crystal; symmetry; case; theory; result
LaPt₄; I4/mmm; -; LDA; density of states within about 0.4 eV of the Fermi level 1.037 states/eV per atom
Hf4SnC2Bi; P-6m2; Al substituting for Sn, 1 in 4; vdW-DF3-opt2; density of states within about 0.4 eV of the Fermi level 0.398 states/eV per atom
Mo₂PtC; P3̄m1; S replacing C, sublattice concentration 1/9; r²SCAN+SOC; density of states within about 0.4 eV of the Fermi level 0.718 states/eV per atom
SrRh6Sb3As; P-6m2; -; r²SCAN+rVV10; density of states within about 0.4 eV of the Fermi level 0.445 states/eV per atom
Ti₂V₂Cu; Fmmm; -; BEEF-vdW; density of states within about 0.4 eV of the Fermi level 1.258 states/eV per atom
Mg₆RhAg; I4/mmm; -; TM; density of states within about 0.4 eV of the Fermi level 0.354 states/eV per atom
molybdenum diphosphide; Cmc2₁; Ce replacing Mo, sublattice concentration 1/12; r²SCAN; density of states within about 0.4 eV of the Fermi level 0.271 states/eV per atom
Rh₆NiAl₅; Cmmm; Sn replacing Al (site 1 of 3), sublattice concentration 1/15; r²SCAN; "density of states within about 0.4 eV of the Fermi level 0.347 states/eV per atom; spin polarisation near the Fermi level -39.73 %; net spin moment of the cell 4.161 μB; largest spin moment on one atom 1.006 μB"